Simulation summary

| Crystal | Symmetry | Case | Method | Density of electronic states g(E) within roughly 0.4 eV on either side of the Fermi level [states/eV per atom] |
|---|---|---|---|---|
| TiHf2NbC4 (titanium hafnium niobium carbide) | #160 | neutral hafnium on the niobium site, 32-atom cell | r2SCAN+SOC | 0.195 |
| Hf3Zr3FeSn2 | P-62m | - | LDA | 0.967 |
| Y3Sc3IrTe2 (yttrium scandium iridium telluride) | #157 | neutral interstitial nitrogen, 27-atom cell | BLYP | 0.871 |
| Hf2Te3 (hafnium telluride) | #148 | - | PBEsol | 0.461 |